DFT results

- MgSiAs2 (Pna21, orthorhombic): PBE+D3(BJ) ΔH_f -0.27 eV atom⁻¹
- ordered AlTa0.5Nb0.5O4 (Immm, orthorhombic): MACE-MPA-0 (machine-learned potential) ΔH_f -2.96 eV atom⁻¹
- niobium rhenium telluride NbReTe4 (P-6m2, hexagonal): PBE (remark: doubtful: it includes the strain energy of another functional's geometry) ΔH_f -0.09 eV atom⁻¹
- niobium iron antimonide NbFeSb (F-43m, cubic): PET-OMat-S (machine-learned potential) ΔH_f -0.33 eV atom⁻¹
- CoNiSi (F-43m): LDA (remark: doubtful) ΔH_f -0.10 eV atom⁻¹
- ordered In0.5Ga0.5S0.5Se0.5 (R3m, rhombohedral): r²SCAN+rVV10 (remark: doubtful: it includes the strain energy of another functional's geometry) ΔH_f -0.69 eV atom⁻¹
- Be3CdO4 (Pm): LDA ΔH_f -2.38 eV atom⁻¹
- ordered Ga0.6Al0.4Sb0.8As0.2 (R3m, rhombohedral): PBE ΔH_f -0.19 eV atom⁻¹
- Ge11C3 (Cm, monoclinic): PBE (remark: doubtful: it includes the strain energy of another functional's geometry) ΔH_f 0.43 eV atom⁻¹
- K4CdP2 (R-3m): PBEsol+D3 (remark: doubtful: it includes the strain energy of another functional's geometry) ΔH_f -0.34 eV atom⁻¹
- NaLiTaNbO6 (R3): LDA ΔH_f -2.96 eV atom⁻¹
- ordered NbAs0.125P0.875 (C2, monoclinic): PBE ΔH_f -0.99 eV atom⁻¹
- ordered Ba0.5Sr0.5NbO3 (Fm-3m, cubic): PBEsol (remark: doubtful: it includes the strain energy of another functional's geometry) ΔH_f -2.88 eV atom⁻¹
- SrLa intermetallic (Cmmm, orthorhombic): PBEsol ΔH_f 0.19 eV atom⁻¹
- In3P2As (C2221, orthorhombic): PBE ΔH_f -0.25 eV atom⁻¹
- MgSn5O6 (Cm): PBE+D3 (remark: doubtful: it includes the strain energy of another functional's geometry) ΔH_f -1.47 eV atom⁻¹